1. layered hexagonal phase of BeO with a zinc cation fraction of 16.7%, constrained to stay flat, zero pressure, one Be₄₀Zn₈O₄₈ SQS: GGA-PBEsol (remark: not checked against measurements) unit-cell dimension a 2.799 angstrom, c 5.040 angstrom